Computed values

| crystal | case | functional | remark | result |
|---|---|---|---|---|
| elementary step Ta(CH3)3* + * → Ta(CH3)2* + CH3* on Al-terminated Al3Ta(110) | - | optB88-vdW//rev-vdW-DF2 | this method puts whole depositions too far uphill | reaction energy relative to isolated adsorbed species, without coadsorbate interactions 0.04 eV |
| elementary step CH2N* + * → CH2* + N* on W(110) | - | optB88-vdW//rev-vdW-DF2 | not checked against measurements | reaction energy relative to isolated adsorbed species, without coadsorbate interactions -0.69 eV |
| clean GaN(10-10) slab | surface Ga atom (bonded to 3 N, and to S of the adsorbate; 0.1 Å above the adsorbate-free surface's top heavy atom) beside reacted H2S (split into SH (on Ga) and H (on N)), surface coverage 1.01 nm⁻² | r2SCAN ΔSCF on r2SCAN+rVV10 geometries | its lab check passed, but had no case like this; its calibration, in a metal, may not carry over; other products may be lower | EB(Ga 2p3/2) (adsorbate-free surface E_vac = 0, calibrated to one experimental line) 1121.97 eV |
| 12.5% Ge-substituted polar orthorhombic ZrO2 (space group Pca21), clustered dopant configuration | zero stress, Zr28Ge4O64 supercell, homogeneous switching with the polar and spacer layers exchanging roles | r2SCAN+rVV10 | - | mean distance moved by the anions relative to the cations 0.385 Å; mean effective charge of an anion over its switching displacement -1.93 e |